r2SCAN-D4//ωB97X-D3(BJ) predicts that the gas-phase dissociation MoCp2(OMe) → MoCp2 + OCH3 (remark: not checked against measurements) has a 0 K bond dissociation energy of 2.66 eV.
CCSD(T)//ωB97X-D3(BJ) predicts that the gas-phase dissociation TiCpMe → TiCp + CH3 (remark: not checked against measurements; a ground state's spin is unsure) has a 0 K bond dissociation energy of 3.05 eV.
CCSD(T)//ωB97X-D3(BJ) predicts that the gas-phase dissociation InMe2(GeH3) → InMe(GeH3) + CH3 (remark: not checked against measurements) has a 0 K bond dissociation energy of 2.67 eV.
r2SCAN-D4//ωB97X-D3(BJ) gives the gas-phase dissociation Nb(NtBu)(NEt2) → Nb(NtBu) + NEt2 (remark: not checked against measurements; a ground state's spin is unsure) a 0 K bond dissociation energy of 3.16 eV.
CCSD(T)//ωB97X-D3(BJ) predicts that the dissociation of TaCl₄I into TaCl₄ and I in the gas phase (remark: not checked against measurements; includes a large, rough spin-orbit shift) has a 0 K bond dissociation energy of 2.11 eV.
ωB97M-V//ωB97X-D3(BJ) predicts that the gas-phase dissociation Ru(EtCp)Me → RuMe + EtCp (remark: not checked against measurements) has a 0 K bond dissociation energy of 3.90 eV.
B2GP-PLYP-D3(BJ)//ωB97X-D3(BJ) predicts that the gas-phase dissociation LaCl2(NHMe) → LaCl2 + NHMe (remark: not checked against measurements) has a 0 K bond dissociation energy of 3.89 eV.
B2GP-PLYP-D3(BJ)//ωB97X-D3(BJ) predicts that the dissociation of CoHCl₂ into CoCl₂ and H in the gas phase (remark: not checked against measurements; spin-contaminated) has a 0 K bond dissociation energy of 0.83 eV.
CCSD(T)//ωB97X-D3(BJ) predicts that the gas-phase dissociation GaCpMe → GaCp + CH3 (remark: not checked against measurements) has a 0 K bond dissociation energy of 0.24 eV.
ωB97M-V//ωB97X-D3(BJ) gives the gas-phase dissociation GeF(NH2) → Ge(NH2) + F (remark: not checked against measurements) a 0 K bond dissociation energy of 5.51 eV.
r2SCAN-D4//ωB97X-D3(BJ) predicts that the dissociation of SiHF₂Br into SiHF₂ and Br in the gas phase (remark: not checked against measurements) has a 0 K bond dissociation energy of 4.16 eV.
CCSD(T)//ωB97X-D3(BJ) gives the dissociation of AsBr₃ into AsBr₂ and Br in the gas phase (remark: not checked against measurements) a 0 K bond dissociation energy of 2.48 eV.
r2SCAN-D4//ωB97X-D3(BJ) gives the gas-phase dissociation SiMe2(NEtMe) → SiMe(NEtMe) + CH3 (remark: not checked against measurements) a 0 K bond dissociation energy of 2.12 eV.
r2SCAN-D4//ωB97X-D3(BJ) predicts that SnH₂(C₂H₄) → SnH₂ + C₂H₄ (gas phase) (remark: not checked against measurements) has a 0 K bond dissociation energy of 0.68 eV.
PBE0-D3(BJ)//ωB97X-D3(BJ) predicts that the dissociation of NF₂Cl into NF₂ and Cl in the gas phase (remark: not checked against measurements) has a 0 K bond dissociation energy of 1.41 eV.
CCSD(T)//ωB97X-D3(BJ) predicts that the gas-phase dissociation SiH2MeCl → SiH2Me + Cl (remark: not checked against measurements) has a 0 K bond dissociation energy of 4.77 eV.